First-principles data

According to r2SCAN+rVV10, C₈H₂Cl₂N₂O₂ [Pnma, orthorhombic] has a mean atoms-in-molecules (AIM) basin volume for C of 9.0 Å^3, a mean atoms-in-molecules (AIM) basin volume for H of 1.5 Å^3, a mean atoms-in-molecules (AIM) basin volume for O of 16.7 Å^3, a mean atoms-in-molecules (AIM) basin volume for N of 21.6 Å^3 and a mean atoms-in-molecules (AIM) basin volume for Cl of 27.9 Å^3. According to r2SCAN+U shifted to the HSE06 gap, silver iron fluoride (AgFeF₅) [C2/c, monoclinic] has a photon energy hν at the 1 per micron onset of direct absorption of 3.19 eV, a theoretical absorption onset relative to the band gap of 0.24 eV, a photon energy hν at the 10 per micron onset of direct absorption of 3.57 eV, a direct absorption coefficient at 589 nm of 0.00 per μm and a limiting efficiency of a 0.5-micrometre-thick solar cell based on the direct absorption spectrum of 2.6 %. According to r2SCAN+rVV10, copper gold telluride (CuAuTe₄) [P2/c, monoclinic] has a single-crystal elastic constant C46 of 1.5 GPa. At the r2SCAN level, intermetallic SmRhSn [P6̄2m, hexagonal] shows an absorption cross section per unit volume of a small sphere in water from 400 to 700 nm of 12 μm²/μm³ and an absorption cross section per unit volume of a small sphere in water from 700 to 1350 nm of 5.6 μm²/μm³.